single Li atom on freestanding graphene containing a 21.8° tilt grain boundary composed of 5-7 rings, at the transition state for passing through by r2SCAN+rVV10 (remark: the spin state depends on the k-mesh) → Hirshfeld spin moment of Li 0.00 μB, total spin moment of the cell 0.68 μB
Li single atom on pristine 1H-phase MoSe2 monolayer, free-standing, where it lands by r2SCAN+rVV10 (remark: the spin state depends on the k-mesh) → Hirshfeld spin moment of Li 0.00 μB, total spin moment of the cell 1 μB